First-principles data

| Formula | System | Method | Remark | Result |
|---|---|---|---|---|
| Pt(111) (clean surface) | reaction MoO2(acac)2 → C10H13MoO6* + H* (by C-H scission; MoO2(acac)2 = bis(acetylacetonato)dioxomolybdenum), 1.67 nm² slab cell, gas phase at 10 Pa | transition-state theory on rev-vdW-DF2//r2SCAN+rVV10 | this method missed its lab check on sticking probabilities; assumes that the H is carried off; its electronic state is in doubt | log10 of the net rate per site in s⁻¹, ignoring competing reactions (150 °C) 4.2; log10 of the net rate per site in s⁻¹, ignoring competing reactions (250 °C) 4.1; log10 of the net rate per site in s⁻¹, ignoring competing reactions (350 °C) 4.0; log10 of the net rate per site in s⁻¹, ignoring competing reactions (450 °C) 3.4 |
| amorphous SiO2 with 4.1 OH per nm² | reaction O-[C3H9Si]* + Co(iPr-amd)2 → O-Co(iPr-amd)* + [C3H9Si]iPr-amd (Co(iPr-amd)2 = bis(N,N'-diisopropylacetamidinato)cobalt) at a full inhibitor layer of (dimethylamino)trimethylsilane (bound by SiMe3(NMe2) + H* → SiC3H9* + C2H7N; 2.8 per nm²), less one molecule per cell,, 1.45 nm² cell, gas at 10 Pa | transition-state theory on r2SCAN+rVV10 | not checked against measurements; a higher saddle may lie on the way; an unconfirmed saddle; one patch of a glass that a learned potential made; the separated products may be too high; the slab has a lower form; with estimated vibrations | log10 of the net rate per site in s⁻¹, ignoring competing reactions (150 °C) -35.5; log10 of the net rate per site in s⁻¹, ignoring competing reactions (250 °C) -29.7; log10 of the net rate per site in s⁻¹, ignoring competing reactions (350 °C) -25.8 |
| bare TiN(100) | reaction LaCp3 → C15H14La* + H* (by C-H scission, on the surface's metal atoms; LaCp3 = tris(cyclopentadienyl)lanthanum) at a full inhibitor layer of butanethiol (bound by BuSH → C4H9S* + ½ H2; 5.6 per nm²), 1.78 nm² cell, gas at 10 Pa | transition-state theory on optB88-vdW//r2SCAN+rVV10 | not checked against measurements; from a constrained structure, not a true saddle; other bonds change too; the final products' energy is unknown; the inhibitors move aside, over an unknown barrier; the reference layer relaxed to a lower form; with estimated vibrations | log10 of the net rate per site in s⁻¹, ignoring competing reactions (150 °C) -71.3; log10 of the net rate per site in s⁻¹, ignoring competing reactions (250 °C) -57.9; log10 of the net rate per site in s⁻¹, ignoring competing reactions (350 °C) -48.8 |
| amorphous Ta2O5 film surface with an areal OH density of 4.7/nm² | reaction O-[C5H13O2Si]* + MoCl5 → O-MoCl4* + [C5H13O2Si]Cl at a full inhibitor layer of trimethoxy(propyl)silane (bound by Si(nPr)(OMe)3 + H* → SiC5H13O2* + CH4O; 1.6 per nm²), less one molecule per cell,, 1.27 nm² slab cell, gas phase at 10 Pa | transition-state theory on rev-vdW-DF2//r2SCAN+rVV10 | not checked against measurements; a higher saddle may lie on the way; from a constrained structure, not a true saddle; one patch of a glass that a learned potential made; other bonds change too; the slab has a lower form; with estimated vibrations | log10 of the net rate per site in s⁻¹, ignoring competing reactions (250 °C) -17.9; log10 of the net rate per site in s⁻¹, ignoring competing reactions (400 °C) -14.1; log10 of the net rate per site in s⁻¹, ignoring competing reactions (550 °C) -11.6 |
| Si(100) (2×1) reconstructed surface with every dimer atom capped by one H | reaction MoO2Cl2 → MoOCl2* + O*, 1.18 nm² slab cell, gas phase at 10 Pa | transition-state theory on optB88-vdW//r2SCAN+rVV10 | r2SCAN+rVV10 missed its lab check on sticking probabilities; a lower, reacted state exists; a spin crossing wasn't calculated; a structure isn't fully relaxed; the path was followed in a higher electronic state; the product can fall back, so it assumes a further step that takes 1 s; with estimated vibrations | log10 of the net rate per site in s⁻¹, ignoring competing reactions (150 °C) -8.1; log10 of the net rate per site in s⁻¹, ignoring competing reactions (250 °C) -6.6; log10 of the net rate per site in s⁻¹, ignoring competing reactions (350 °C) -6.3; log10 of the net rate per site in s⁻¹, ignoring competing reactions (450 °C) -7.1 |
| Si0.5Ge0.5(100) with OH on each dimer's Si and H on its Ge, on alternate sides of the row | reaction Ge-H* + MoCl5 → Ge-MoCl4* + HCl at a full inhibitor layer of (dimethylamino)trimethylsilane (bound by SiMe3(NMe2) + H* → SiC3H9* + C2H7N; 3.3 per nm²), less one molecule per cell,, 1.22 nm² slab cell, gas phase at 10 Pa | transition-state theory on r2SCAN+rVV10 | not checked against measurements; an electron may have moved between the precursor and the surface; from a constrained structure, not a true saddle; one random arrangement of the alloy; with estimated vibrations | log10 of the net rate per site in s⁻¹, ignoring competing reactions (250 °C) -7.1; log10 of the net rate per site in s⁻¹, ignoring competing reactions (400 °C) -5.5; log10 of the net rate per site in s⁻¹, ignoring competing reactions (550 °C) -4.5 |
| bare Cu(111) | reaction [C6H6N]* + Si(NCO)4 → NCO* + [C6H6N]Si(NCO)3 at a full inhibitor layer of aniline (bound by aniline → C6H6N* + ½ H2; 5.4 per nm²), 1.48 nm² cell, gas at 10 Pa | transition-state theory on rev-vdW-DF2//r2SCAN+rVV10 | not checked against measurements; a higher saddle may lie on the way; a surface atom is drawn up, over an unknown barrier; an unconfirmed saddle; the separated products may be too high; with estimated vibrations | log10 of the net rate per site in s⁻¹, ignoring competing reactions (150 °C) -21.3; log10 of the net rate per site in s⁻¹, ignoring competing reactions (250 °C) -17.6; log10 of the net rate per site in s⁻¹, ignoring competing reactions (350 °C) -15.1 |
| bare W(110) | reaction Hf(MeCp)2Me2 → C14H19Hf* + H* (by C-H scission; Hf(MeCp)2Me2 = dimethylbis(methylcyclopentadienyl)hafnium) at a full inhibitor layer of acetylacetone (enol) (bound by Hacac → C5H7O2* + ½ H2; 2.7 per nm²), less one molecule per cell,, 1.48 nm² cell, gas at 10 Pa | transition-state theory on rev-vdW-DF2//r2SCAN+rVV10 | not checked against measurements; assumes that the H is carried off; with estimated vibrations | log10 of the net rate per site in s⁻¹, ignoring competing reactions (150 °C) 3.0; log10 of the net rate per site in s⁻¹, ignoring competing reactions (250 °C) 3.5; log10 of the net rate per site in s⁻¹, ignoring competing reactions (350 °C) 2.5 |
| amorphous HfO2 film surface with an areal OH density of 6.7/nm² | reaction O-H* + HfCpCl3 → O-HfCl3* + CpH (HfCpCl3 = trichloro(cyclopentadienyl)hafnium) at a full inhibitor layer of aniline (bound by aniline + OH* → C6H6N* + H2O; 4.2 per nm²), 1.19 nm² slab cell, gas phase at 10 Pa | transition-state theory on HSE06-D3(BJ)//r2SCAN+rVV10 | not checked against measurements; a surface atom is drawn up, over an unknown barrier; from a constrained structure, not a true saddle; one patch of a glass that a learned potential made; the final products' energy is unknown; the inhibitors move aside, over an unknown barrier; with estimated vibrations | log10 of the net rate per site in s⁻¹, ignoring competing reactions (150 °C) -39.7; log10 of the net rate per site in s⁻¹, ignoring competing reactions (250 °C) -32.5; log10 of the net rate per site in s⁻¹, ignoring competing reactions (350 °C) -27.5 |
| bare Ru(0001) | reaction [C2H5S]* + Ru(tmm)(CO)3 → [C2H5S]Ru(tmm)(CO)2* + CO (Ru(tmm)(CO)3 = tricarbonyl(trimethylenemethane)ruthenium) at a full inhibitor layer of diethyl disulfide (bound by Et2S2 → 2 C2H5S*; 2.5 per nm²), 1.57 nm² cell, gas at 10 Pa | transition-state theory on optB88-vdW//r2SCAN+rVV10 | not checked against measurements; from a constrained structure, not a true saddle; the final products' energy is unknown; with estimated vibrations | log10 of the net rate per site in s⁻¹, ignoring competing reactions (150 °C) -32.6; log10 of the net rate per site in s⁻¹, ignoring competing reactions (250 °C) -26.6; log10 of the net rate per site in s⁻¹, ignoring competing reactions (350 °C) -22.5 |
| amorphous WO3 with 4.1 × 10¹⁴ OH/cm² (model of W native oxide) | reaction C5H13O2Si* + H2 → C5H14O2Si + H* at a full inhibitor layer of trimethoxy(propyl)silane (bound by Si(nPr)(OMe)3 + H* → SiC5H13O2* + CH4O; 2.0 per nm²), 1.46 nm² slab cell, gas phase at 10 Pa | transition-state theory on optB88-vdW//r2SCAN+rVV10 | r2SCAN+rVV10 missed its lab check on layers' densities and losses; one patch of a glass that a learned potential made; the saddle covers only part of the step; with estimated vibrations | log10 of the net rate per site in s⁻¹, ignoring competing reactions (150 °C) -27.3; log10 of the net rate per site in s⁻¹, ignoring competing reactions (250 °C) -21.6; log10 of the net rate per site in s⁻¹, ignoring competing reactions (350 °C) -17.7; log10 of the net rate per site in s⁻¹, ignoring competing reactions (450 °C) -14.9 |
| amorphous Al2O3 with adsorbed O-Ru(EtCp)* (OH density 7.2 per nm²) from the reaction of Ru(EtCp)(dmpd) with O-H* that releases dimethylpentadiene (Hdmpd) | reaction Ru(EtCp)* + H2 → RuH(EtCp)* + H* (with that H on an atom that held the fragment), 1.11 nm² slab cell, gas phase at 10 Pa | transition-state theory on HSE06-D3(BJ)//r2SCAN+rVV10 | not checked against measurements; a bond of the adsorbed molecule is much longer than in the gas; one patch of a glass that a learned potential made; the product can fall back, so it assumes a further step that takes 1 s; the slab has a lower form | log10 of the net rate per site in s⁻¹, ignoring competing reactions (150 °C) -12.4; log10 of the net rate per site in s⁻¹, ignoring competing reactions (250 °C) -12.1; log10 of the net rate per site in s⁻¹, ignoring competing reactions (350 °C) -11.9; log10 of the net rate per site in s⁻¹, ignoring competing reactions (450 °C) -11.7 |
| Co(0001) (clean surface) | reaction [C6H5N]H* + CoCp(CO)2 → [C6H5N]Co(CO)2* + CpH (CoCp(CO)2 = dicarbonyl(cyclopentadienyl)cobalt) at a full inhibitor layer of aniline (bound by aniline → C6H6N* + ½ H2; 2.0 per nm²), less one molecule per cell,, 1.47 nm² slab cell, gas phase at 10 Pa | transition-state theory on r2SCAN+rVV10 | not checked against measurements; a structure isn't fully relaxed; other bonds change too; the product can fall back, so it assumes a further step that takes 1 s; with estimated vibrations | log10 of the net rate per site in s⁻¹, ignoring competing reactions (150 °C) -7.3; log10 of the net rate per site in s⁻¹, ignoring competing reactions (250 °C) -3.4; log10 of the net rate per site in s⁻¹, ignoring competing reactions (350 °C) -0.4 |
| Mo(110) (clean surface) | reaction [C4H9S]* + Mo(CO)6 → [C4H9S]Mo(CO)5* + CO at a full inhibitor layer of butanethiol (bound by BuSH → C4H9S* + ½ H2; 5.9 per nm²), 1.54 nm² slab cell, gas phase at 10 Pa | transition-state theory on optB88-vdW//r2SCAN+rVV10 | not checked against measurements; a structure isn't fully relaxed; from a constrained structure, not a true saddle; the final products' energy is unknown; with estimated vibrations | log10 of the net rate per site in s⁻¹, ignoring competing reactions (150 °C) -62.5; log10 of the net rate per site in s⁻¹, ignoring competing reactions (250 °C) -51.0; log10 of the net rate per site in s⁻¹, ignoring competing reactions (350 °C) -43.1 |
| w-CoO(0001) with a bridging OH density of 5.7 × 10¹⁴ cm⁻² (Co native oxide model) | reaction SiMe2(NMe2)2 → SiMe2(NMe2)* + NMe2* (SiMe2(NMe2)2 = bis(dimethylamino)dimethylsilane), 1.40 nm² slab cell, gas phase at 10 Pa | transition-state theory on optB88-vdW//r2SCAN+rVV10 | r2SCAN+rVV10 missed its lab check on sticking probabilities; includes a rearrangement of the surface; the product can fall back, so it assumes a further step that takes 1 s; this method nearly closes the oxide's gap | log10 of the net rate per site in s⁻¹, ignoring competing reactions (150 °C) -0.6; log10 of the net rate per site in s⁻¹, ignoring competing reactions (250 °C) -1.4; log10 of the net rate per site in s⁻¹, ignoring competing reactions (350 °C) -3.3; log10 of the net rate per site in s⁻¹, ignoring competing reactions (450 °C) -4.8 |
| disordered RuO2 layer on Ru(0001), with 3.8 OH per nm² (a model of ruthenium's native oxide) | reaction MoCl5 → MoCl4* + Cl* at a full inhibitor layer of 3-hexyne (bound by hexyne → C6H10*; 0.6 per nm²), 1.57 nm² cell, gas at 10 Pa | transition-state theory on optB88-vdW//r2SCAN+rVV10 | not checked against measurements; from a constrained structure, not a true saddle; its electronic state is in doubt; one patch of a glass that a learned potential made; the product can fall back, so it assumes a further step that takes 1 s; with estimated vibrations | log10 of the net rate per site in s⁻¹, ignoring competing reactions (250 °C) -0.1; log10 of the net rate per site in s⁻¹, ignoring competing reactions (400 °C) -0.8; log10 of the net rate per site in s⁻¹, ignoring competing reactions (550 °C) -3.2 |